thortveitite-type indium pyrosilicate by r2SCAN → aa component of the lattice thermal conductivity tensor at room temperature (BTE with r2SCAN force constants) 8.96 W/mK, lattice contribution to the thermal conductivity along b at room temperature (Boltzmann transport, r2SCAN meta-GGA) 8.09 W/mK, c-axis lattice thermal conductivity at room temperature from the Boltzmann transport equation with r2SCAN 10.64 W/mK, mean free path above which phonons carry half of the heat at room temperature (Boltzmann transport, r²SCAN) 56.3 nm, direction-averaged phonon thermal conductivity of the isotopically pure crystal at room temperature from the Boltzmann transport equation with r2SCAN 9.32 W/mK, 4-phonon to total scattering rate ratio for heat-carrying modes (phonon BTE, r2SCAN, 300 K) 11.4 %
chalcopyrite silver gallium ditelluride by r2SCAN+rVV10 → aa component of the lattice thermal conductivity tensor at room temperature (BTE with r2SCAN force constants) 1.58 W/mK, lattice contribution to the thermal conductivity along b at room temperature (Boltzmann transport, r2SCAN meta-GGA) 1.58 W/mK, c-axis lattice thermal conductivity at room temperature from the Boltzmann transport equation with r2SCAN 1.50 W/mK, mean free path above which phonons carry half of the heat at room temperature (Boltzmann transport, r²SCAN) 42.7 nm, direction-averaged phonon thermal conductivity of the isotopically pure crystal at room temperature from the Boltzmann transport equation with r2SCAN 1.56 W/mK, 4-phonon to total scattering rate ratio for heat-carrying modes (phonon BTE, r2SCAN, 300 K) 27.2 % [observed: thermal conductivity = 1 W/(m K) (chalcopyrite, 300 K)]
defect chalcopyrite HgIn₂Te₄ by r2SCAN → aa component of the lattice thermal conductivity tensor at room temperature (BTE with r2SCAN force constants) 1.55 W/mK, lattice contribution to the thermal conductivity along b at room temperature (Boltzmann transport, r2SCAN meta-GGA) 1.55 W/mK, c-axis lattice thermal conductivity at room temperature from the Boltzmann transport equation with r2SCAN 1.54 W/mK, mean free path above which phonons carry half of the heat at room temperature (Boltzmann transport, r²SCAN) 62.5 nm, direction-averaged phonon thermal conductivity of the isotopically pure crystal at room temperature from the Boltzmann transport equation with r2SCAN 1.56 W/mK, 4-phonon to total scattering rate ratio for heat-carrying modes (phonon BTE, r2SCAN, 300 K) 16.7 %
Sr₃Fe₂O₅ (Immm) by r2SCAN (remark: without scattering by spins) → aa component of the lattice thermal conductivity tensor at room temperature (BTE with r2SCAN force constants) 3.85 W/mK, lattice contribution to the thermal conductivity along b at room temperature (Boltzmann transport, r2SCAN meta-GGA) 6.32 W/mK, c-axis lattice thermal conductivity at room temperature from the Boltzmann transport equation with r2SCAN 4.82 W/mK, direction-averaged phonon thermal conductivity of the isotopically pure crystal at room temperature from the Boltzmann transport equation with r2SCAN 5.01 W/mK, max. principal κ_L (300 K, BTE, r2SCAN) 6.32 W/mK